HSE06 ΔSCF on r²SCAN geometries gives an O atom (of a hydroxyl; neighbours Ga at 1.92 Å (which has 5 O), Zn at 2.01 Å (4 O), In at 2.50 Å (5 O); H at 0.971 Å; 0.97 Å from the defect) at interstitial H (charge -1; as a hydroxyl; nearest metals Zn at 2.4 Å, Ga at 2.4 Å, Ga at 2.5 Å, In at 2.7 Å and Zn at 2.7 Å) in a-InGaZnO4 model prepared by cooling at 270 K/ps (remark: a learned potential made the glass; the structure isn't a minimum in HSE06; it may ionize in a larger cell; metals trap two of the electrons, and in HSE06 such forms are almost never as stable as charge +1; without the cell's charged background, about 0.2 eV higher per unit of positive charge) a ΔBE(O 1s) relative to the O mean in the defect-free film of 1.47 eV.